Calculated properties

DFT-r2SCAN run on LaS₆Yb₃ (#11), chlorine-for-sulfur substitution (site 1 of 6), 1 out of 24 (remark: doubtful) finished: density of states within about 0.4 eV of the Fermi energy = 3.438 states/eV per atom
DFT-PBEsol run on W2RuAl5 (P4/mmm) finished: density of states within about 0.4 eV of the Fermi energy = 0.589 states/eV per atom
vdW-DF-cx run on Ca₃MgSr (#221), indium-for-magnesium substitution, 1 out of 6 finished: density of states within about 0.4 eV of the Fermi energy = 1.073 states/eV per atom
DFT (LDA) run on AgCuSb (P4/nmm), As substituting for Sb, 1 in 8 finished: density of states within about 0.4 eV of the Fermi energy = 0.318 states/eV per atom
DFT-r2SCAN run on Ti2NbSn (P42/mmc), Hf substituting for Nb, 1 in 8 finished: density of states within about 0.4 eV of the Fermi energy = 1.302 states/eV per atom
DFT (LDA) run on IrNaO₆Pb₂ (#146), neutral sodium vacancy, cell size N_atoms = 40 finished: density of states within about 0.4 eV of the Fermi energy = 0.408 states/eV per atom
r²SCAN+D3(BJ)-ATM run on Cu₃La₃Pd (#5), lutetium-for-lanthanum substitution (12-fold site), 1 out of 15 finished: density of states within about 0.4 eV of the Fermi energy = 0.768 states/eV per atom
DFT-r2SCAN run on Y3Zn4Al7 (P-1), neutral Zn vacancy (9-fold site), 28-atom cell finished: density of states within about 0.4 eV of the Fermi energy = 0.372 states/eV per atom
DFT-HSE06 run on TaPt (Pmma) finished: density of states within about 0.4 eV of the Fermi energy = 0.603 states/eV per atom
DFT-HSE06 run on YAu4Sn (P4/mmm), neutral Y vacancy, 24-atom cell finished: density of states within about 0.4 eV of the Fermi energy = 0.319 states/eV per atom
HSE12s run on Co2AlSi2 (P-3m1), As substituting for Co, 16.7% As finished: density of states within about 0.4 eV of the Fermi energy = 0.230 states/eV per atom
SOGGA run on ordered Hf₂.₅Zr₃.₅FeNi (#5) finished: density of states within about 0.4 eV of the Fermi energy = 1.056 states/eV per atom, degree of spin polarisation around EF = -1.50 %, maximum atom-resolved spin moment = 0.368 μ_B
r²SCAN+rVV10 run on In₂NNi₆ (#225), neutral nitrogen vacancy, cell size N_atoms = 36 (remark: doubtful: the average over energy may be far from the value at the Fermi level itself, and can even change the other way) finished: density of states within about 0.4 eV of the Fermi energy = 0.587 states/eV per atom
DFT-PBEsol run on BaGe₆Ir₄ (#121) finished: density of states within about 0.4 eV of the Fermi energy = 0.245 states/eV per atom
DFT-r2SCAN run on As₃S₂Sc₆Se (#12) finished: density of states within about 0.4 eV of the Fermi energy = 0.389 states/eV per atom
DFT-r2SCAN run on CCr₅Ge₃ (#193), boron-for-carbon substitution, 25% B doping finished: density of states within about 0.4 eV of the Fermi energy = 0.659 states/eV per atom, degree of spin polarisation around EF = 30.00 %, total spin magnetic moment of the cell = 29.09 μ_B, maximum atom-resolved spin moment = 2.221 μ_B
DFT-r2SCAN run on Al₅FeGaY₂ (#107) finished: density of states within about 0.4 eV of the Fermi energy = 0.361 states/eV per atom
SOGGA run on L12 GeNi₃, silicon-for-germanium substitution, 1 out of 8 finished: density of states within about 0.4 eV of the Fermi energy = 0.676 states/eV per atom
DFT-r2SCAN run on CuLa₄O₇ (#12) finished: density of states within about 0.4 eV of the Fermi energy = 0.060 states/eV per atom
r²SCAN+D3(BJ) run on Pt₃S₂Se₃Te (#156), neutral platinum vacancy (next to 3 Se and 3 Te), cell size N_atoms = 36 finished: density of states within about 0.4 eV of the Fermi energy = 0.231 states/eV per atom
DFT-HSE06 run on As₃K₂Mo₃ (#187) finished: density of states within about 0.4 eV of the Fermi energy = 0.316 states/eV per atom
DFT-HSE06 run on Pt3Cu4 (R3) finished: density of states within about 0.4 eV of the Fermi energy = 0.433 states/eV per atom
optPBE-vdW run on Al₂Mo₃Ti₃ (#155), neutral carbon interstitial, cell size N_atoms = 32 finished: density of states within about 0.4 eV of the Fermi energy = 1.019 states/eV per atom
MS-B86bl run on Mg₅Pd₆Sn (#10) finished: density of states within about 0.4 eV of the Fermi energy = 0.377 states/eV per atom
mBEEF run on A15-type GeV₃ finished: density of states within about 0.4 eV of the Fermi energy = 1.214 states/eV per atom
MVS run on InZn₁₂ (#139), gallium-for-zinc substitution (site 3 of 3), 8.33% Ga doping finished: density of states within about 0.4 eV of the Fermi energy = 0.307 states/eV per atom
vdW-DF3-opt2 run on Mg8SbAs3N2 (Amm2) finished: density of states within about 0.4 eV of the Fermi energy = 0.444 states/eV per atom
DFT-PBEsol run on CoCrV₂ (#123), iron-for-cobalt substitution, 1 out of 8 finished: density of states within about 0.4 eV of the Fermi energy = 0.994 states/eV per atom, degree of spin polarisation around EF = 14.88 %, total spin magnetic moment of the cell = 5.714 μ_B, maximum atom-resolved spin moment = 0.870 μ_B
DFT-PBEsol run on FeLaO₃ (#74), sulfur-for-oxygen substitution (5-fold site), 16.7% S doping finished: density of states within about 0.4 eV of the Fermi energy = 0.571 states/eV per atom, degree of spin polarisation around EF = -59.09 %, total spin magnetic moment of the cell = 6.262 μ_B, maximum atom-resolved spin moment = 2.636 μ_B
vdW-DF2 run on AgCu₇ (#69), zinc-for-silver substitution, 1 out of 4 finished: density of states within about 0.4 eV of the Fermi energy = 0.308 states/eV per atom
PBEsol+D3 run on CuSbTe (#198), bromine-for-tellurium substitution, 1 out of 8 finished: density of states within about 0.4 eV of the Fermi energy = 0.526 states/eV per atom
TM run on Al₉CaSr₂ (#166), yttrium-for-strontium substitution, 1 out of 8 finished: density of states within about 0.4 eV of the Fermi energy = 0.418 states/eV per atom